First-principles data

ZnPt₅Sc₂ (Pbam, No. 55), (100) surface plane, 11.1-Å-thick slab by r²SCAN+SOC → work function 4.0 eV
NiRu₄ (Immm, No. 71), (010) surface plane, 7.4-Å-thick slab by r²SCAN+rVV10 → work function 5.1 eV